[r2SCAN on HSE06 geometries] diamond cubic elemental silicon, complex of a C interstitial and substitutional Ga, charge 0, spin 1/2, about C2v symmetry, nucleus: Si with 4 Si at 2.34 to 2.36 Å, 5.25 Å from the atom with the most spin, mean of 4 alike (remark: the isotropic part lacks core polarization): ²⁹Si isotropic hyperfine coupling constant = -13.6 MHz, A_dip(²⁹Si) (A∥ = A_iso + 2A_dip) = -1.47 MHz
[PBEsol on HSE06 geometries] beta-Si3N4 (P63/m), interstitial Fe, charge 0, spin 1, about S6 symmetry, nucleus: Si with 4 N at 1.73 to 1.75 Å, 2.77 Å from the atom with the most spin, mean of 6 alike (remark: the isotropic part lacks core polarization): ²⁹Si isotropic hyperfine coupling constant = 2.57 MHz, A_dip(²⁹Si) (A∥ = A_iso + 2A_dip) = -0.46 MHz
[r2SCAN on HSE06 geometries] 4H-carborundum (P63mc, #186), complex of a Si-site vacancy and N at the C position, 4H polytype, charge -2, spin 1/2, on the hexagonal site of C and the quasi-cubic site of Si, about C1 symmetry, nucleus: Si with 4 C at 1.84 to 1.90 Å, 1.84 Å from the atom with the most spin (remark: the isotropic part lacks core polarization): ²⁹Si isotropic hyperfine coupling constant = 30.3 MHz, A_dip(²⁹Si) (A∥ = A_iso + 2A_dip) = 1.22 MHz
[r2SCAN on HSE06 geometries] alpha-quartz SiO2 (P3221), C on Si's site next to Sn on Si's site, charge +1, spin 1/2, about C1 symmetry, nucleus: Si with 4 O at 1.61 to 1.62 Å, 4.22 Å from the atom with the most spin (remark: the isotropic part lacks core polarization): ²⁹Si isotropic hyperfine coupling constant = 1.46 MHz, A_dip(²⁹Si) (A∥ = A_iso + 2A_dip) = -0.15 MHz
[DD-PBE0 on HSE06 geometries] zinc blende Si0.5Ge0.5, Ge-site vacancy, an ordered alloy, charge -2, spin 1, about D2d symmetry, nucleus: Si with 4 Ge at 2.40 to 2.44 Å, 4.24 Å from the atom with the most spin, mean of 4 alike (remark: a lower, rearranged state exists; the state is in doubt; the isotropic part lacks core polarization): ²⁹Si isotropic hyperfine coupling constant = -14.5 MHz, A_dip(²⁹Si) (A∥ = A_iso + 2A_dip) = -2.30 MHz
[PBEsol on HSE06 geometries] Si2N2O (Cmc21), C on N's site next to a vacancy of N, charge -1, spin 1/2, about C1 symmetry, nucleus: Si with 1 O at 1.66 Å, 1 N at 1.75 Å and 1 C at 1.76 Å, 2.99 Å from the atom with the most spin (remark: the isotropic part lacks core polarization): ²⁹Si isotropic hyperfine coupling constant = -257 MHz, A_dip(²⁹Si) (A∥ = A_iso + 2A_dip) = -16.2 MHz
[PBEsol on HSE06 geometries] zircon (ZrSiO4), Zr-site vacancy, charge -3, spin 1/2, about Cs symmetry, nucleus: Si with 4 O at 1.58 to 1.66 Å, 3.24 Å from the atom with the most spin (remark: this charge is never the stable one; the state is in doubt; the isotropic part lacks core polarization): ²⁹Si isotropic hyperfine coupling constant = 4.28 MHz, A_dip(²⁹Si) (A∥ = A_iso + 2A_dip) = -0.17 MHz